Simulation summary

Cl solute at the (11-24)[1-100] symmetrical tilt grain boundary in hcp Ru (solute on the Ru site 0.8 Å away from the interface plane, boundary area of 0.65 nm² per solute atom) was studied in r2SCAN (remark: this method missed its lab check), where its segregation energy relative to a substitutional site in bulk Ru (negative = favorable segregation) equals -1.30 eV.
Within r2SCAN, Ni at the coincidence interface of Ru(0001) with N-terminated WC-type TaN(0001) (one solute atom per 1.01 nm², matched at 16:13 surface cells, rotated by 13.9°, TaN strained by 2.2% and 2.2%) (remark: not checked against measurements; an idealized interface, with no sites tried inside the TaN) is found to have a minimum segregation energy over all sites, relative to a substitutional site in bulk Ru (negative if bound) of -0.58 eV.
Within r2SCAN, Cl at the Ru(0001)/N-terminated wurtzite AlN(000-1) coincidence interface (solute in place of Ru, 1.0 Å away from the interface plane, areal density one solute per 0.76 nm², 4:3 cell matching, rotation angle 30°, AlN in-plane strains of 0.5% and 0.5%) (remark: not checked against measurements; an idealized interface, with no sites tried inside the AlN) is found to have a segregation energy relative to a substitutional site in bulk Ru (negative = favorable segregation) of -1.76 eV.
zinc at the coincidence-lattice interface between the (0001) face of Ru and the (001) face of TiN (1.01 nm² of interface per solute atom, surface cell ratio 16:11, relative rotation 4.3°, residual TiN strain 3.1% / -0.2%) was studied in PBEsol (remark: not checked against measurements; an idealized interface, with no sites tried inside the TiN), where its minimum segregation energy over all sites, relative to a substitutional site in bulk Ru (negative if bound) equals -1.24 eV.
Within r2SCAN, Ge at the coincidence interface of Ru(0001) with β-Si3N4(0001) (one solute atom per 1.58 nm², matched at 25:3 surface cells, rotated by 30°, Si3N4 strained by 2.6% and 2.6%) (remark: not checked against measurements; an idealized interface, with no sites tried inside the Si3N4) is found to have a minimum segregation energy over all sites, relative to a substitutional site in bulk Ru (negative if bound) of -1.30 eV.
Ta dopant at the coincidence-site-lattice interface between Ru(0001) and two stacked graphene sheets (solute on the most compressed Ru site, 0.82 nm² per solute atom, 13:16 surface-cell match, 13.9° rotation, graphene strain -1% and -1%) was studied in r²SCAN+rVV10 (remark: not checked against measurements; an idealized interface, with no sites tried inside the graphene), where its segregation energy relative to a substitutional site in bulk Ru (negative = favorable segregation) equals -0.27 eV.